According to Boltzmann equation in r²SCAN, CuBe2GaTe4 (space group I-4) (temperature: 300) has a Tr(κL)/3 (r2SCAN, T = 300 K) of 17.8 W/m-K, a minimum principal component of κph(300 K) from the BTE at the r²SCAN level of 16.98 W/m-K, a lattice thermal conductivity anisotropy ratio κ_max/κ_min at room temperature (BTE, r2SCAN) of 1.07, a mean relative phonon linewidth at room temperature (BTE, r2SCAN) of 0.74 % and a fraction of the phonon thermal conductivity carried by interband tunneling at room temperature (r2SCAN BTE) of 0.31 %.
At the DFT (r2SCAN) level, In3SnO6 (space group Cmc21, no. 36) shows a cell volume per atom of 12.9 A^3/atom.
According to DFT (r2SCAN), Sc7As3Se6 (space group P4/mmm, no. 123) has a mass density of 4.66 g/cm3, an energy above the lowest-energy combination of other phases of 60 meV/atom and an E_coh of 5.01 eV atom⁻¹.
At the r²SCAN+rVV10 level, In3TeS2Cl3 (space group Cmc21, no. 36) shows a bulk modulus K of 21 GPa.
At the r²SCAN+rVV10 level, a (100) slab of VO2Cl (space group Pnma, no. 62) shows a γ_surf of 0.10 J/m^2.
At the strained cells' stresses (r²SCAN+rVV10) level, YSc2Au3Sb4 (space group I-42d, no. 122) (temperature: 600, bands: hse06, carriers: holes, doping: 19) shows a longitudinal elastic modulus (AMSET input) of 144 GPa.
According to Boltzmann equation in the hybrid HSE06, PbCdF6 (space group R-3, no. 148) (temperature: 300) (remark: relaxed again to an a axis 8% longer than its try's) has a mean frequency-normalised phonon linewidth at room temperature from HSE06 Boltzmann transport of 9.13 %.
At the hybrid DFT (HSE06) level, ScSbSe2S (space group I4/m, no. 87) shows a computed minimum vertical gap between the valence and conduction bands of 1.78 eV.
At the hybrid DFT (HSE06) level, ordered GeTe0.5Se0.5 (space group R3m, no. 160) shows a computed minimum vertical gap between the valence and conduction bands of 0.98 eV, a mass density of 5.71 g/cm3 and an energy above the lowest-energy combination of other phases of 64 meV/atom.
According to r²SCAN+U, Mo2O3 (space group R-3c, no. 167) (temperature: 300) has a four-phonon scattering fraction for heat-carrying modes at room temperature from the Boltzmann transport equation with r2SCAN+U of 2.3 % and a phonon mean free path at 50% cumulative lattice thermal conductivity at room temperature (BTE, r2SCAN+U) of 103.7 nm.
At the MPB, on r²SCAN with the gap of HSE06 level, Hf7Sn3O20 (space group P2/c, no. 13) shows a minimum wavelength for anomalous GVD in a waveguide of 533 nm.
At the DFT (r2SCAN) level, eta-MgZn2 (space group P63/mmc) shows a width of the photon-energy range with indefinite permittivity of 0.00 eV, a chroma C* of 1, a lightness L* of 91, an a* (redness/greenness) of 0.00, a yellowness (b*) of -1 and a minimum ħω_p over polarizations of 5.34 eV.
At the r²SCAN+rVV10 level, CdZnAs4 (space group P21/c) shows a formation energy from the elements of -0.13 eV atom⁻¹.
According to DFT (r2SCAN), BaSrHgSn (space group F-43m) has a shear modulus μ of 21 GPa and a Young's modulus of 51 GPa.
According to r²SCAN+U, NiTa2O6 (space group P42/mnm) (remark: without LO-TO splitting) has a highest-frequency Γ mode without LO–TO splitting of 886 cm-1.
According to DFT (r2SCAN), Nd2Cd5S8 (space group P2/m) has a formation energy from the elements of -1.24 eV atom⁻¹.
According to DFT (r2SCAN), the (110) surface of Mg2AlSbN4 (space group I-4) has a valence band maximum below the vacuum level of 3.87 eV.
According to r²SCAN+U, HfVO3 (space group Cmcm, no. 63) has a cell volume per atom of 11.3 A^3/atom.
At the r²SCAN, of the electrons alone, at long wavelengths level, LiCaPO4 (space group P63, no. 173) shows a birefringence magnitude of 0.010 and a n of 1.634.
According to hybrid DFT (HSE06), ZnCo2Se4 (space group Fd-3m, no. 227) has a computed minimum vertical gap between the valence and conduction bands of 1.82 eV.
According to DFT (r2SCAN), Sr3TeO6 (space group P21/c, no. 14) has a mass density of 5.42 g/cm3 and an E_coh of 5.02 eV atom⁻¹.
At the DFT (r2SCAN) level, a (20-1) slab of ScGa2RhO6 (space group P21/m, no. 11) shows a γ_surf of 0.88 J/m^2.
According to r²SCAN+U, tetragonal LaVO4 has a mass density of 4.62 g/cm3 and an energy above the lowest-energy combination of other phases of -170 meV/atom.
According to r²SCAN+U, with HSE06's ε∞, monoclinic CuNb2O6 has a wavenumber of the highest vibrational mode at the Brillouin zone center with TO–LO splitting of 908 cm-1 and a static birefringence Δn(0) of 1.71.